DFT results

When a surface O atom (bonded to 2 Al, and to Mo of the adsorbate; 0.4 Å above the adsorbate-free surface's top heavy atom) beside reacted MoF6 (split into F4Mo (on Al and O) and 2 × F (on Al)) on pristine (0001) facet of α-phase Al2O3 (coverage = 0.73/nm2) is calculated with r²SCAN+rVV10 (remark: other products may be lower), the shortest bond length O-Al is 2.03 Å, the longest bond length O-Al is 2.18 Å and the bond length O-Mo (to the adsorbate) is 1.83 Å.